DFT results

When the detachment of one carbon atom from a C4* star to form CCC* and C* on Al3Ti(110) with Al termination (star-C4: three bare carbon atoms around a fourth) is calculated with RPBE//rev-vdW-DF2, the barrier height from the adsorbed reactant to the transition state is 0.78 eV.